Simulation summary

gallium orthovanadate (GaVO4) [I-4], at p = 6 GPa by HSE06 -> density 3.789 g/cm³, mean distance to the nearest neighbour 1.715 Å, shortest distance from V to its first shell of neighbours 1.693 Å, longest distance from V to its first shell of neighbours 1.693 Å, change in volume -35.13 %
MgSnPSb [I212121] by r2SCAN -> density 4.177 g/cm³, mean distance to the nearest neighbour 2.625 Å, lattice constant a 6.114 Å, lattice constant b 6.284 Å, lattice constant c 12.24 Å, mean distance from the Sb site to its 4 nearest neighbours 2.790 Å
Sc-Zr-In compound ScZrIn6 [P4/mmm] by r2SCAN -> density 7.620 g/cm³, mean distance to the nearest neighbour 3.162 Å, lattice constant a 6.345 Å, lattice constant c 4.466 Å, mean distance from the Sc site to its 12 nearest neighbours 3.164 Å
Mg-Rh compound Mg2Rh [P-3m1] by r2SCAN -> density 5.143 g/cm³, mean distance to the nearest neighbour 2.705 Å, lattice constant a 4.497 Å, lattice constant c 5.586 Å, mean distance from the Rh site to its 11 nearest neighbours 2.849 Å
Al3Si (aluminum silicide) [Pm-3m] by r2SCAN -> density 2.945 g/cm³, mean distance to the nearest neighbour 2.791 Å, lattice constant a 3.947 Å, mean distance from the Si site to its 12 nearest neighbours 2.791 Å
Mg2La3Sn [Cmmm] by r2SCAN -> density 5.183 g/cm³, mean distance to the nearest neighbour 3.398 Å, lattice constant a 5.355 Å, lattice constant b 16.18 Å, lattice constant c 4.319 Å, mean distance from the Sn site to its 8 nearest neighbours 3.408 Å
LiIrAs2O6 [R3] by r2SCAN -> density 6.029 g/cm³, lattice constant a 5.080 Å
Y3LuNi4Sb4 (yttrium lutetium nickel antimonide) [P-43m] by r2SCAN -> density 7.709 g/cm³, mean distance to the nearest neighbour 2.721 Å, lattice constant a 6.305 Å, mean distance from Y to its 4 nearest neighbours 2.739 Å, mean distance from Lu to its 4 nearest neighbours 2.703 Å
Al2In2NP3 [Cm] by r2SCAN -> density 4.061 g/cm³, mean distance to the nearest neighbour 2.239 Å, lattice constant a 12.93 Å, lattice constant b 3.777 Å, lattice constant c 6.661 Å, β of the conventional cell 101.0 °
Pb3ZnSTe2Se [Pm] by HSE06 -> density 6.959 g/cm³, mean distance to the nearest neighbour 2.706 Å, lattice constant a 7.569 Å, lattice constant b 4.380 Å, lattice constant c 7.743 Å, β of the conventional cell 101.7 °
Sc-La-Y-Ag compound ScLaYAg [P4mm] by PBEsol -> density 6.148 g/cm³, mean distance to the nearest neighbour 3.089 Å, lattice constant a 3.529 Å, lattice constant c 8.254 Å, mean distance from the Sc site to its 13 nearest neighbours 3.292 Å
BiSCl [P21/m] by HSE06+D3 -> density 5.253 g/cm³, mean distance to the nearest neighbour 2.701 Å, lattice constant a 5.959 Å, lattice constant b 4.049 Å, lattice constant c 7.246 Å, β of the conventional cell 90.68 ° [measured: BiSCl (Pnma): density = 6.04 g/cm³ (298 K, X-ray)]
F [R-3m] by HSE06+D3 (remark: doubtful: the pseudopotential, basis or grid may have caused an error) -> density 1.997 g/cm³ [measured: F2 (solid): density = 1.9 g/cm³]
TaV3N4 (tantalum vanadium nitride) [Cmm2] by r2SCAN -> density 8.866 g/cm³, mean distance to the nearest neighbour 2.080 Å, lattice constant a 5.405 Å, lattice constant b 5.592 Å, lattice constant c 4.831 Å, mean distance from the V site to its 6 nearest neighbours 2.098 Å
InGa3P2Sb2 [C2] by HSE06 -> density 5.107 g/cm³, mean distance to the nearest neighbour 2.473 Å, lattice constant a 13.07 Å, lattice constant b 5.908 Å, lattice constant c 5.917 Å, β of the conventional cell 116.4 °
BeCd3Te3S [Cm] by r2SCAN -> density 5.457 g/cm³, mean distance to the nearest neighbour 2.432 Å, lattice constant a 8.671 Å, lattice constant b 8.777 Å, lattice constant c 7.397 Å, β of the conventional cell 124.6 °
NiAsTe [P3m1] by rVV10 -> density 6.874 g/cm³, mean distance to the nearest neighbour 2.489 Å, lattice constant a 3.808 Å, lattice constant c 5.024 Å, mean distance from the As site to its 3 nearest neighbours 2.442 Å
RbBr [P63/mmc] by r2SCAN -> density 3.311 g/cm³, mean distance to the nearest neighbour 3.467 Å, lattice constant a 4.754 Å, lattice constant c 8.477 Å, mean distance from Rb to its 6 nearest neighbours 3.467 Å [measured: RbBr (cubic, Fm-3m): density = 3.35 g/cm³ (298 K)]
Cs2CdZrO4 (cesium cadmium zirconium oxide) [I-4] by r2SCAN -> density 5.075 g/cm³, mean distance to the nearest neighbour 2.272 Å, lattice constant a 6.354 Å, lattice constant c 8.645 Å, mean distance from Cs to its 4 nearest neighbours 3.073 Å
Zr2Ta2SiGe [Imma] by r2SCAN -> density 9.696 g/cm³, mean distance to the nearest neighbour 2.750 Å, lattice constant a 5.433 Å, lattice constant b 5.433 Å, lattice constant c 14.97 Å, mean distance from Ge to its 9 nearest neighbours 2.789 Å
Pb2Zn2SeSTe2 [Pm] by HSE06 -> density 6.502 g/cm³, mean distance to the nearest neighbour 2.595 Å, lattice constant a 7.285 Å, lattice constant b 4.223 Å, lattice constant c 7.565 Å, β of the conventional cell 90.62 °
NbZr2SiC4 [P3m1] by r2SCAN -> density 5.091 g/cm³, mean distance to the nearest neighbour 2.038 Å, lattice constant a 3.410 Å, lattice constant c 11.39 Å, mean distance from the Zr site to its 4 nearest neighbours 2.169 Å
BeZn3Se4 (beryllium zinc selenide) [P-43m] by r2SCAN -> density 5.088 g/cm³, mean distance to the nearest neighbour 2.337 Å, lattice constant a 5.540 Å, mean distance from Zn to its 4 nearest neighbours 2.444 Å, mean distance from Be to its 4 nearest neighbours 2.272 Å
Pb2SnCdSe4 (lead tin cadmium selenide) [Pm] by r2SCAN -> density 6.260 g/cm³, mean distance to the nearest neighbour 2.729 Å, lattice constant a 7.401 Å, lattice constant b 4.043 Å, lattice constant c 8.916 Å, β of the conventional cell 107.1 °
Cs2NaInI4 (cesium sodium indium iodide) [P2/m] by r2SCAN -> density 3.948 g/cm³, mean distance to the nearest neighbour 3.507 Å, lattice constant a 8.882 Å, lattice constant b 5.086 Å, lattice constant c 8.966 Å, β of the conventional cell 108.8 °
Ca-Ag-Sn compound CaAg2Sn3 [P6/mmm] by PBEsol -> density 6.726 g/cm³, mean distance to the nearest neighbour 2.994 Å, lattice constant a 6.247 Å, lattice constant c 4.471 Å, mean distance from the Ca site to its 18 nearest neighbours 3.763 Å
Ir-Zn compound IrZn2 [Fm-3m] by r2SCAN (remark: doubtful: two programs disagree under PBEsol) -> density 10.80 g/cm³
Cu2Sn2AsBiSb2 [C2] by r2SCAN -> density 6.590 g/cm³, mean distance to the nearest neighbour 2.511 Å, lattice constant a 12.35 Å, lattice constant b 6.571 Å, lattice constant c 5.839 Å, β of the conventional cell 108.5 °
Nb-Ni compound NbNi3 [Pm-3n] by r2SCAN -> density 9.082 g/cm³, mean distance to the nearest neighbour 2.376 Å, lattice constant a 4.616 Å, mean distance from the Nb site to its 12 nearest neighbours 2.580 Å
Ga4Bi2AsSb [P3m1] by r2SCAN -> density 6.430 g/cm³, mean distance to the nearest neighbour 2.618 Å, lattice constant a 4.322 Å, lattice constant c 14.27 Å, mean distance from the Bi site to its 4 nearest neighbours 2.705 Å
TiCu2Si (titanium copper silicide) [P4/mmm] by r2SCAN -> density 6.491 g/cm³, mean distance to the nearest neighbour 2.582 Å, lattice constant a 3.651 Å, lattice constant c 3.897 Å, mean distance from the Si site to its 12 nearest neighbours 2.640 Å
Y-Ni-Sn compound Y2Ni2Sn [Immm] by r2SCAN -> density 6.928 g/cm³, mean distance to the nearest neighbour 2.664 Å, lattice constant a 4.260 Å, lattice constant b 5.599 Å, lattice constant c 8.317 Å, mean distance from the Ni site to its 10 nearest neighbours 2.871 Å